Simulation summary

According to HSE06-D3(BJ)//r²SCAN+rVV10, the reaction [CHO2]* + Hf(NMe2)4 → NMe2* + [CHO2]Hf(NMe2)3* (Hf(NMe2)4 = tetrakis(dimethylamido)hafnium) at a full inhibitor layer of HCOOH (bound by HCOOH + OH* → CHO2* + H2O; 6.7 per nm²), less one molecule per cell, on amorphous HfO2 with 6.7 OH/nm² (1.19 nm² cell) (remark: not checked against measurements; one patch of a glass that a learned potential made) has a reaction energy to the adsorbed products, relative to the separated reactants of -1.72 eV.